| formula | case | theory | remark | result |
|---|---|---|---|---|
| surface step CHCHCC* → C<sub>2</sub>H<sub>2</sub>* + C2* on silicon/titanium-terminated C54-TiSi<sub>2</sub>(131), cell axes a < b < c | - | optB88-vdW//rev-vdW-DF2 | not checked against measurements | ΔE<sub>rxn</sub> (species adsorbed separately) 0.08 eV |
| bond cleavage in cyclo[C(CHCO)CHCHCHCH]* yielding cyclo[C(CH)CHCHCHCH]* and CO* on the Rh(100) slab | - | optB88-vdW//rev-vdW-DF2 | not checked against measurements | ΔE<sub>rxn</sub> (species adsorbed separately) -0.51 eV |
| the reaction HCl* → Cl* + H* on Al/Ru-terminated RuAl(110) | - | optB88-vdW//rev-vdW-DF2 | not checked against measurements | ΔE<sub>rxn</sub> (species adsorbed separately) -1.62 eV |
| amorphous SiO2 of ordinary density, built by bond switching | reaction Si-O + H2 → Si-H + H-O of one molecule with one Si-O bond, at one 1.64 Å bond picked for a low product, with the attacked Si bonded to 4 O, and the leaving O to 2 Si at an angle of 143° to the bond | rev-vdW-DF2 on r²SCAN+rVV10 geometries | the same calculation in r2SCAN+rVV10 missed its lab check on reaction energies; the glass is a bond-switching model | energy change on reaction, starting from the free gas and the gas-free glass (negative when favoured) 0.32 eV |
| (2×1)-reconstructed Si<sub>0.5</sub>Ge<sub>0.5</sub>(100) surface with each dimer atom terminated by one hydrogen atom | etch step F2(g) → F (on a further Si) + F (on the site's own Si), with the surface's Ge-Si (the named bond) parted, and Ge-H formed (the first reaction of F2 near the Si-Ge back bond of (*Ge)2(*GeH)SiH), near the site: one Ge that starts bonded to Si at 2.39, Si at 2.40, Si at 2.44 and Ge at 2.45 Å, 1.22 nm² cell | HSE06-D3(BJ)//r²SCAN+rVV10 | not checked against measurements; one random arrangement of the alloy | product energy relative to the separated reactants -5.66 eV |
| bare GaAs(110) | etch step (*AsH)(*F)GaF2 → the surface without it + GaF3(g) (GaF3 leaving; once the site has reacted with 3 HF), 1.35 nm² cell | HSE06-D3(BJ)//r²SCAN+rVV10 | not checked against measurements | ΔE for the reaction giving separated products 1.92 eV; desorption energy E<sub>des</sub> of the volatile product 1.88 eV |
| the reaction OH* → H* + O* on Ir(211) precovered with 9.1 O per nm² | 1.09 nm² cell | r²SCAN+rVV10//rev-vdW-DF2 | not checked against measurements; the layer rearranges into a higher form than its reference, and a lower one may exist; the layer rearranges into a lower form than its reference; the layer has a lower arrangement that the search missed; the search may have missed a lower arrangement of the layer | ΔE<sub>rxn</sub> (species adsorbed separately) 0.66 eV |
| reaction AlH(N(CH3)2)2* → AlH(N(CH3)2)* + N(CH3)2* on Al/Cu-terminated θ-CuAl2(101) | - | r²SCAN+rVV10//rev-vdW-DF2 | this method puts whole depositions too far uphill | ΔE<sub>rxn</sub> (species adsorbed separately) 0.02 eV |
| hydroxylated α-Al<sub>2</sub>O<sub>3</sub>(0001) (15.3 bridging OH nm⁻²) | reaction O-AlMe(OiPr)* + O → O-Al(OiPr)(CH2)* + OH (hydrogen abstraction by a radical; following O-H* + AlMe2(OiPr) → O-AlMe(OiPr)* + CH4; the grafted Al is bonded to one O and one OH of the surface), 1.37 nm² cell | r²SCAN+rVV10 | not checked against measurements | reaction energy with reactants and products at infinite separation -0.30 eV |
| reaction Ni(dmap)2* → Ni(CH3N(CH3)CH2C(CH3)O)(dmap)* + H* on Al-terminated NiAl(100) | dmap: 1-dimethylamino-2-propoxide | RPBE//rev-vdW-DF2 | this method puts whole depositions too far uphill; a bond is so stretched that an adsorbate may be little more than its pieces; close to its periodic image, so may depend on the cell's size | ΔE<sub>rxn</sub> (species adsorbed separately) 0.24 eV |
| the reaction Hf(N(CH3)2)3(NH)* → Hf(N(CH3)2)3N* + H* on Hf/N-terminated HfN(100) | - | r²SCAN+rVV10//rev-vdW-DF2 | this method puts whole depositions too far uphill | ΔE<sub>rxn</sub> (species adsorbed separately) 0.02 eV |
| clean In<sub>2</sub>O<sub>3</sub>(111) surface of the bixbyite phase | ligand transfer O* + NbCl5 → O-NbCl4* + Cl*, which hands Cl to a top In atom (originally bonded to 5 O), 1.78 nm² cell | ωB97M-V//r²SCAN+rVV10 | not checked against measurements; a halogen has also taken the site of a surface O | lowest reaction energy found among the sites, separated reactants to product -3.80 eV |